DFT results

aqueous-phase Si-H cleavage reaction between HF and the Si(GeH3)3-H cluster representing SiGe, 3 further explicit waters, etchant at 1 mol/L, associative path by ωB97M-V/C-PCM//B3LYP-D4 (remark: this method missed its lab check; the change with temperature is unreliable) => log10 of the Eyring rate per bond in s⁻¹ (80 °C, 1 mol/L of etchant) -3.9
aqueous reaction in which H2O2 oxidizes GeH3-H at its Ge–H bond, 3 further explicit waters, etchant at 1 mol/L, one-step oxidation by PBE0-D3(BJ)/SMD//B3LYP-D4 (remark: this method missed its lab check; the change with temperature is unreliable; B3LYP-D4 and ωB97M-V disagree, so the saddle may be misplaced; ωB97M-V's barriers for Ge and SiGe are far above those from measured etch rates) => log10 of the Eyring rate per bond in s⁻¹ (80 °C, 1 mol/L of etchant) -7.7
the aqueous cleavage of the Ge-H bond of Ge(SiH3)3-H (a cluster model of SiGe) by F⁻, 3 further explicit waters, etchant at 1 mol/L, direct path with no adduct by r2SCAN-D4/SMD//B3LYP-D4 (remark: this method missed its lab check; the change with temperature is unreliable; a lower path may exist; ωB97M-V's barriers for Ge and SiGe are far above those from measured etch rates) => log10 of the Eyring rate per bond in s⁻¹ (80 °C, 1 mol/L of etchant) -15.1
H3PO4-assisted hydrolysis of the B–O bond in the B2O3 cluster model B(OH)2-OB(OH)2 in aqueous solution, 3 further explicit waters, etchant at 1 mol/L, associative path by r2SCAN-D4/SMD//B3LYP-D4 (remark: this method missed its lab check; the change with temperature is unreliable) => log10 of the Eyring rate per bond in s⁻¹ (80 °C, 1 mol/L of etchant) 5.6, log10 of the Eyring rate per bond in s⁻¹ (160 °C, 1 mol/L of etchant) 5.1
aqueous cleavage of the Si-O bond of Si(CH2NH2)(OH)2-OSiH3 (a cluster model of a low-k film or a silane's monolayer) by water, 3 further explicit waters, in pure water, associative path by ωB97M-V/C-PCM//B3LYP-D4 (remark: this method missed its lab check; the change with temperature is unreliable) => log10 of the Eyring rate per bond in s⁻¹ (80 °C, in pure water) 5.4, log10 of the Eyring rate per bond in s⁻¹ (160 °C, in pure water) 6.6
Zr-O bond breaking by F⁻(aq) in ZrO2 modeled as a Zr(OH)3-OZr(OH)3 cluster, 3 further explicit waters, etchant at 1 mol/L, a path on which the metal first binds the new group by PBE0-D3(BJ)/SMD//B3LYP-D4 (remark: this method missed its lab check; the change with temperature is unreliable; the metal has fewer neighbors than in many solids, so may react far more easily than its film; the metal may hold too few waters; ωB97M-V's barriers on metals are below measured ones; forms with a further bridge, which can be much lower, were left out) => log10 of the Eyring rate per bond in s⁻¹ (80 °C, 1 mol/L of etchant) 5.7
aqueous Si-O scission with NH3 as the etching species (Si(OH)2F-OSi(OH)3 cluster for SiO2), 3 further explicit waters, etchant at 1 mol/L, associative path by LC-ωPBE-D3(BJ)/SMD//B3LYP-D4 (remark: this method missed its lab check; the change with temperature is unreliable) => log10 of the Eyring rate per bond in s⁻¹ (80 °C, 1 mol/L of etchant) -1.4
aqueous V-O scission with the HF/H3O⁺ pair as the etchant (VO(OH)2-OVO(OH)2 cluster for V2O5), 3 further explicit waters, etchant at 1 mol/L, its parts already together, a path on which the metal first binds the new group by r2SCAN-D4/SMD//B3LYP-D4 (remark: this method missed its lab check; the change with temperature is unreliable; the metal has fewer neighbors than in many solids, so may react far more easily than its film; the metal may hold too few waters; ωB97M-V's barriers on metals are below measured ones; forms with a further bridge, which can be much lower, were left out) => log10 of the Eyring rate per bond in s⁻¹ (80 °C, 1 mol/L of preassociated etchant) 3.7
Si–Si bond-breaking reaction of Si(OH)3-SiH3, a cluster model for silicon, with HF plus HCl in water, 3 further explicit waters, etchant at 1 mol/L, its parts already together, associative path by r2SCAN-D4/SMD//B3LYP-D4 (remark: this method missed its lab check; the change with temperature is unreliable) => log10 of the Eyring rate per bond in s⁻¹ (80 °C, 1 mol/L of preassociated etchant) -2.4
aqueous cleavage of the Si-O bond of Si(CH2SiH3)(OH)2-OSiH3 (a cluster model of a low-k film or a silane's monolayer) by HF with H3O⁺, 3 further explicit waters, etchant at 1 mol/L, its parts already together, associative path by PBE0-D3(BJ)/SMD//B3LYP-D4 (remark: this method missed its lab check; the change with temperature is unreliable) => log10 of the Eyring rate per bond in s⁻¹ (80 °C, 1 mol/L of preassociated etchant) -0.2
aqueous-phase hydrolysis of the In-P linkage by water in the In(OH)2(H2O)-PH2 cluster representing InP, 2 further explicit waters, in pure water, hydrolysis by ωB97M-V/C-PCM//B3LYP-D4 (remark: this method missed its lab check; the change with temperature is unreliable; the metal has fewer neighbors than in many solids, so may react far more easily than its film; the metal may hold too few waters; ωB97M-V's barriers on metals are below measured ones) => log10 of the Eyring rate per bond in s⁻¹ (80 °C, in pure water) -1.7, log10 of the Eyring rate per bond in s⁻¹ (160 °C, in pure water) -0.5
aqueous cleavage of the Si-O bond of Si(OH)2-O in the ring Si(OH)2O(SiH2O)4 (a cluster model of SiO2) by acid hydrolysis with H3O⁺, 3 further explicit waters, etchant at 1 mol/L, associative path by ωB97M-V/C-PCM//B3LYP-D4 (remark: this method missed its lab check; the change with temperature is unreliable; probably too high, as the hydronium must stay beside the bond) => log10 of the Eyring rate per bond in s⁻¹ (80 °C, 1 mol/L of etchant) -2.9, log10 of the Eyring rate per bond in s⁻¹ (160 °C, 1 mol/L of etchant) -2.0
aqueous cleavage of the Si-O bond of SiH2(OH)-OSiH3 (a cluster model of hydrogen silsesquioxane) by water (helped by H3PO4), 3 further explicit waters, etchant at 1 mol/L, associative path by r2SCAN-D4/SMD//B3LYP-D4 (remark: this method missed its lab check; the change with temperature is unreliable) => log10 of the Eyring rate per bond in s⁻¹ (80 °C, 1 mol/L of etchant) 2.6, log10 of the Eyring rate per bond in s⁻¹ (160 °C, 1 mol/L of etchant) 2.5
aqueous-phase hydrolysis of the Si-Ge linkage by water in the SiH(GeH3)F-GeH3 cluster representing SiGe, 3 further explicit waters, in pure water, associative path by PBE0-D3(BJ)/SMD//B3LYP-D4 (remark: this method missed its lab check; the change with temperature is unreliable; ωB97M-V's barriers for Ge and SiGe are far above those from measured etch rates) => log10 of the Eyring rate per bond in s⁻¹ (80 °C, in pure water) 0.8, log10 of the Eyring rate per bond in s⁻¹ (160 °C, in pure water) 1.6
aqueous Si-O scission with HCl as the etching species (Si(OSiH3)3-OH cluster for SiO2), 3 further explicit waters, etchant at 1 mol/L, its parts already together, direct path with no adduct by ωB97M-V/C-PCM//B3LYP-D4 (remark: this method missed its lab check; the change with temperature is unreliable) => log10 of the Eyring rate per bond in s⁻¹ (80 °C, 1 mol/L of preassociated etchant) 0.3
the aqueous cleavage of the Si-O bond of Si(OH)-O at a bridgehead of the cage Si(OSiH2O)3SiH (a cluster model of SiO2) by HF2⁻, 3 further explicit waters, etchant at 1 mol/L, associative path by ωB97M-V/C-PCM//B3LYP-D4 (remark: this method missed its lab check; the change with temperature is unreliable) => log10 of the Eyring rate per bond in s⁻¹ (80 °C, 1 mol/L of etchant) 4.8
OH⁻-mediated Nb–O bond scission in the Nb2O5 model cluster NbO(OH)2-ONbO(OH)2 in water, 3 further explicit waters, etchant at 1 mol/L, hydrolysis by LC-ωPBE-D3(BJ)/SMD//B3LYP-D4 (remark: this method missed its lab check; the change with temperature is unreliable; the metal has fewer neighbors than in many solids, so may react far more easily than its film; the metal may hold too few waters; ωB97M-V's barriers on metals are below measured ones; forms with a further bridge, which can be much lower, were left out) => log10 of the Eyring rate per bond in s⁻¹ (80 °C, 1 mol/L of etchant) 3.7
reaction SiH2(OH)-SiH(SiH3)2 + H2O (Si-Si cleavage, aqueous, Si cluster model), 3 further explicit waters, in pure water, direct path with no adduct by DLPNO-CCSD(T)/CBS//B3LYP-D4 plus ωB97M-V/SMD solvation (remark: this method missed its lab check; the change with temperature is unreliable) => log10 of the Eyring rate per bond in s⁻¹ (80 °C, in pure water) -2.6, log10 of the Eyring rate per bond in s⁻¹ (160 °C, in pure water) -1.3
aqueous reaction Si(OH)3-NH2 + H2PO4⁻ (Si–N scission, SiN_x cluster model), 3 further explicit waters, etchant at 1 mol/L, associative path by PBE0-D3(BJ)/SMD//B3LYP-D4 (remark: this method missed its lab check; the change with temperature is unreliable; ωB97M-V's Si-N barriers are far below those from measured etch rates) => log10 of the Eyring rate per bond in s⁻¹ (80 °C, 1 mol/L of etchant) 8.5, log10 of the Eyring rate per bond in s⁻¹ (160 °C, 1 mol/L of etchant) 7.4
aqueous cleavage of the Ge-H bond of GeH(GeH3)2-H (a cluster model of germanium) by water (helped by NH3), 3 further explicit waters, etchant at 1 mol/L, direct path with no adduct by LC-ωPBE-D3(BJ)/SMD//B3LYP-D4 (remark: this method missed its lab check; the change with temperature is unreliable; ωB97M-V's barriers for Ge and SiGe are far above those from measured etch rates) => log10 of the Eyring rate per bond in s⁻¹ (80 °C, 1 mol/L of etchant) -10.3
the aqueous cleavage of the Si-O bond of Si(OH)2F-OSi(OH)3 (a cluster model of SiO2) by NH2OH (by its O), 3 further explicit waters, etchant at 1 mol/L, associative path by ωB97M-V/C-PCM//B3LYP-D4 (remark: this method missed its lab check; the change with temperature is unreliable) => log10 of the Eyring rate per bond in s⁻¹ (80 °C, 1 mol/L of etchant) -0.1
the aqueous cleavage of the In-N bond of In(OH)2(H2O)-NH2 (a cluster model of InN) by HCl, 3 further explicit waters, etchant at 1 mol/L, its parts already together, a path on which the metal first binds the new group by PBE0-D3(BJ)/SMD//B3LYP-D4 (remark: this method missed its lab check; the change with temperature is unreliable; the metal has fewer neighbors than in many solids, so may react far more easily than its film; the metal may hold too few waters; ωB97M-V's barriers on metals are below measured ones) => log10 of the Eyring rate per bond in s⁻¹ (80 °C, 1 mol/L of preassociated etchant) 6.3
the aqueous oxidation of the Ge-Si bond of GeH(SiH3)F-SiH3 (a cluster model of SiGe) by HO2⁻, 3 further explicit waters, etchant at 1 mol/L, multistep oxidation by r2SCAN-D4/SMD//B3LYP-D4 (remark: this method missed its lab check; the change with temperature is unreliable; ωB97M-V's barriers for Ge and SiGe are far above those from measured etch rates) => log10 of the Eyring rate per bond in s⁻¹ (80 °C, 1 mol/L of etchant) 7.1
OH⁻-mediated Si–O bond scission in the SiO2 model cluster Si(OSiH3)3-OSiH3 in water, 3 further explicit waters, etchant at 1 mol/L, associative path by PBE0-D3(BJ)/SMD//B3LYP-D4 (remark: this method missed its lab check; the change with temperature is unreliable) => log10 of the Eyring rate per bond in s⁻¹ (80 °C, 1 mol/L of etchant) 1.6
aqueous cleavage of the Si-O bond of Si((CH2)3NH2)(OH)2-OSiH3 (a cluster model of a low-k film or a silane's monolayer) by F⁻, 3 further explicit waters, etchant at 1 mol/L, associative path by PBE0-D3(BJ)/SMD//B3LYP-D4 (remark: this method missed its lab check; the change with temperature is unreliable) => log10 of the Eyring rate per bond in s⁻¹ (80 °C, 1 mol/L of etchant) -0.7
SiH2(OH)-GeH3 + HO2⁻ reaction in aqueous solution (Si–Ge bond oxidation, SiGe cluster model), 3 further explicit waters, etchant at 1 mol/L, multistep oxidation by LC-ωPBE-D3(BJ)/SMD//B3LYP-D4 (remark: this method missed its lab check; the change with temperature is unreliable; ωB97M-V's barriers for Ge and SiGe are far above those from measured etch rates) => log10 of the Eyring rate per bond in s⁻¹ (80 °C, 1 mol/L of etchant) 5.0
aqueous Al-N scission with H3PO4 as the etching species (Al(OH)2(H2O)-NHAl(OH)2(H2O) cluster for AlN), 3 further explicit waters, etchant at 1 mol/L, a path on which the metal first binds the new group by ωB97M-V/C-PCM//B3LYP-D4 (remark: this method missed its lab check; the change with temperature is unreliable; the metal has fewer neighbors than in many solids, so may react far more easily than its film; the metal may hold too few waters; ωB97M-V's barriers on metals are below measured ones; forms with a further bridge, which can be much lower, were left out) => log10 of the Eyring rate per bond in s⁻¹ (80 °C, 1 mol/L of etchant) 5.5, log10 of the Eyring rate per bond in s⁻¹ (160 °C, 1 mol/L of etchant) 7.1
aqueous Si-O scission with HF as the etching species (Si(OSiH3)F2-OSiH3 cluster for SiO2), no further explicit waters, etchant at 1 mol/L, associative path by LC-ωPBE-D3(BJ)/SMD//B3LYP-D4 (remark: this method missed its lab check; the change with temperature is unreliable) => log10 of the Eyring rate per bond in s⁻¹ (80 °C, 1 mol/L of etchant) -4.4
the aqueous cleavage of the Si-N bond of Si(NH2)3-NH2 (a cluster model of silicon nitride) by OH⁻ with N(CH3)4⁺, 3 further explicit waters, etchant at 1 mol/L, its parts already together, associative path by PBE0-D3(BJ)/SMD//B3LYP-D4 (remark: this method missed its lab check; the change with temperature is unreliable; ωB97M-V's Si-N barriers are far below those from measured etch rates) => log10 of the Eyring rate per bond in s⁻¹ (80 °C, 1 mol/L of preassociated etchant) 1.3
cleavage of the Si–C bond in SiF3-CH3, a molecular model of low-k organosilicate glass, by aqueous HF, 6 further explicit waters, etchant at 1 mol/L, associative path by LC-ωPBE-D3(BJ)/SMD//B3LYP-D4 (remark: this method missed its lab check; the change with temperature is unreliable) => log10 of the Eyring rate per bond in s⁻¹ (80 °C, 1 mol/L of etchant) -11.0
hydrolytic Si–N scission by the acid H3O⁺(aq) in a Si(NHSiH3)2(NH2)-NHSiH3 cluster representing silicon nitride, 3 further explicit waters, etchant at 1 mol/L, associative path by r2SCAN-D4/SMD//B3LYP-D4 (remark: this method missed its lab check; the change with temperature is unreliable; ωB97M-V's Si-N barriers are far below those from measured etch rates) => log10 of the Eyring rate per bond in s⁻¹ (80 °C, 1 mol/L of etchant) 7.8, log10 of the Eyring rate per bond in s⁻¹ (160 °C, 1 mol/L of etchant) 7.9
the aqueous cleavage of the Ge-Si bond of Ge(SiH3)F2-SiH3 (a cluster model of SiGe) by HF2⁻, 3 further explicit waters, etchant at 1 mol/L, associative path by ωB97M-V/C-PCM//B3LYP-D4 (remark: this method missed its lab check; the change with temperature is unreliable; B3LYP-D4 and ωB97M-V disagree, so the saddle may be misplaced; ωB97M-V's barriers for Ge and SiGe are far above those from measured etch rates) => log10 of the Eyring rate per bond in s⁻¹ (80 °C, 1 mol/L of etchant) -10.8